Compound & Space group & Case & Functional & Result \\
\hline
GaTi6O & #148 & - & HSE & calculated bandgap 0.00 eV \\
Y4CNS2 & P2/m & - & GGA-PBEsol & density of electronic states g(E) within roughly 0.2 eV on either side of the Fermi level 0.210 states/eV per atom; isotropic shear modulus μ (Hill approximation) 83.99 GPa; VRH Young's modulus 204.8 GPa; Poisson's ratio (Hill) 0.219; longitudinal sound velocity vl (polycrystalline) 6.690 km/s; transverse acoustic velocity vT in polycrystalline form 4.011 km/s \\
CsRb2WO3F3 & R3 & - & mBEEF & average electron effective mass 3.30 m_0 \\
2H-vanadium diselenide & - & - & HSE06+D3(BJ) & net magnetic moment μ 0.33 μB/atom \\
Mg2SiO4 (magnesium orthosilicate) & #164 & under biaxial strain of +1.5% in the (0001) plane & PET-OMat-S (machine-learned potential) & energy relative to the unstrained structure 3.161 meV atom⁻¹; mean in-plane stress σ∥ (positive = tensile) 3.038 GPa \\
Co3IrZr2 & #166 & - & PET-OMat-S (machine-learned potential) & lowest zone-centre optic mode frequency (negative when imaginary) 70.52 cm-1 \\
AgNb2 & #69 & constrained to the Nb2Cu lattice & GGA-PBEsol & density of electronic states g(E) within roughly 0.2 eV on either side of the Fermi level 0.607 states/eV per atom; mean Fermi speed 5.225 10⁵ m/s \\
AgCo4 & #71 & - & GGA-PBEsol & cell volume per atom 11.8 Å³/atom \\